First-principles data

At the DFT (r2SCAN) level, ScZrPdIn in P4mm shows an absorptive part ε_2 of the interband dielectric function averaged from 800 to 2500 nm of 32.
According to DFT (r2SCAN), Y2TaIr4Ge3 in P-4m2 has an absorptive part ε_2 of the interband dielectric function averaged from 800 to 2500 nm of 25.
According to r2SCAN+rVV10, β-polonium has an absorptive part ε_2 of the interband dielectric function averaged from 800 to 2500 nm of 2.2.
According to DFT (r2SCAN), Cu3Ti4O12 in Im-3 has an absorptive part ε_2 of the interband dielectric function averaged from 800 to 2500 nm of 1.0.
According to DFT (r2SCAN), BaRhIr2Ga4 in R-3m has an absorptive part ε_2 of the interband dielectric function averaged from 800 to 2500 nm of 28.
At the DFT (r2SCAN) level, Cu2AuGaSe4 in I-42m shows an absorptive part ε_2 of the interband dielectric function averaged from 800 to 2500 nm of 14.
At the r2SCAN+rVV10 level, La6SiAs2Te3 in C2/m shows an absorptive part ε_2 of the interband dielectric function averaged from 800 to 2500 nm of 2.7.
At the DFT (r2SCAN) level, Sc6Ru5Ge in Immm shows an absorptive part ε_2 of the interband dielectric function averaged from 800 to 2500 nm of 44.
According to DFT (r2SCAN), La2Ir4AsP3 in P-4m2 has an absorptive part ε_2 of the interband dielectric function averaged from 800 to 2500 nm of 23.
According to DFT (r2SCAN), LaCuSi in P-6m2 has an absorptive part ε_2 of the interband dielectric function averaged from 800 to 2500 nm of 28.
At the DFT (r2SCAN) level, TaW3 in P4/mmm shows an absorptive part ε_2 of the interband dielectric function averaged from 800 to 2500 nm of 30.
At the DFT (r2SCAN) level, MgNb2Ni9 in P4/mmm shows an absorptive part ε_2 of the interband dielectric function averaged from 800 to 2500 nm of 43.
According to DFT (r2SCAN), CePrN2 in R-3m has an absorptive part ε_2 of the interband dielectric function averaged from 800 to 2500 nm of 9.7.
At the DFT (r2SCAN) level, BaCu2Si3 in Cmcm shows an absorptive part ε_2 of the interband dielectric function averaged from 800 to 2500 nm of 23.
According to DFT (r2SCAN), Ta2BC in Cmcm has an absorptive part ε_2 of the interband dielectric function averaged from 800 to 2500 nm of 24.
At the DFT (r2SCAN) level, MgAu3In in P21/m shows an absorptive part ε_2 of the interband dielectric function averaged from 800 to 2500 nm of 42.